Computed values

r2SCAN predicts that In solute at the fcc Cu Σ5 (001) twist grain boundary (substituted for Cu where the boundary is most open, one solute atom per 0.64 nm² of grain boundary) (remark: this method missed its lab check) has a solute segregation energy, referenced to a substitutional site in bulk Cu (negative values favour segregation) of -0.71 eV.